Calculated properties

the elementary step C2H5* + O* → C2H4* + OH* on Rh(111) was studied in RPBE//rev-vdW-DF2 (remark: not checked against measurements), where its reaction energy (each species adsorbed separately) equals 0.09 eV.

Al(N(CH3)2)2I* dissociation to Al(N(CH3)2)I* + N(CH3)2* on the Al/Sc termination of Al3Sc(111) was studied in optB88-vdW//rev-vdW-DF2 (remark: this method puts whole depositions too far uphill), where its reaction energy (each species adsorbed separately) equals 0.14 eV.

O loss from adsorbed MoOCl2 to give MoCl2* and O* on β-Mo2N(001) with Mo/N termination was studied in r2SCAN+rVV10//rev-vdW-DF2 (remark: this method puts whole depositions too far uphill), where its reaction energy (each species adsorbed separately) equals 0.46 eV.

Within r2SCAN+rVV10//rev-vdW-DF2, the reaction Ru(EtCp)* + O* → Ru(cyclo[C(CHCH3)CHCHCHCH])* + OH* on Ru(10-11) (remark: this method puts whole depositions too far uphill) is found to have a reaction energy (each species adsorbed separately) of 0.02 eV.